Computed values

PdNiGeSi (Pm), +1.6% uniaxial strain along [100]
functional: MACE-MPA-0 (machine-learned potential)
E_strained − E_unstrained: 1.144 meV per atom
stress along the uniaxial loading direction (positive for tension): 1.604 GPa

Zn2ScAl3O8 (R-3m), +1.6% biaxial strain in the (0001) plane
functional: WC
E_strained − E_unstrained: 5.925 meV per atom
average in-plane normal stress (+ tensile, − compressive): 5.755 GPa

CsSnI2Br perovskite (P4/mmm), +1.5% uniaxial strain along [100]
functional: PET-MAD-S 1.6 (machine-learned potential)
E_strained − E_unstrained: 1.158 meV per atom
stress along the uniaxial loading direction (positive for tension): 0.530 GPa

2H-MoTe2 (P63/mmc, hexagonal), biaxially strained by +2% in the (0001) plane
functional: r²SCAN+rVV10
E_strained − E_unstrained: 9.211 meV per atom
average in-plane normal stress (+ tensile, − compressive): 2.898 GPa

Li5SbO5 (C2/m, monoclinic), under uniaxial strain of -3% in the [001] direction
functional: PBEsol
E_strained − E_unstrained: 6.089 meV per atom
stress along the uniaxial loading direction (positive for tension): -6.436 GPa

SnPtSe2S2, sheet, biaxial in-plane strain ε = +4.5%
functional: PBEsol
E_strained − E_unstrained: 43.86 meV per atom
average in-plane stress σ_2D (+ tensile, − compressive): 3.707 N/m

InGaN2 (P-4m2, tetragonal), +4.5% [001] uniaxial strain, lateral dimensions fixed
functional: GFN1-xTB (tight binding)
E_strained − E_unstrained: 10.66 meV per atom
stress along the uniaxial loading direction (positive for tension): 5.010 GPa

KSbO3 (Pnma, orthorhombic), +2.4% biaxial strain in (100), no Poisson relaxation
functional: PBEsol
remark: doubtful
E_strained − E_unstrained: 14.56 meV per atom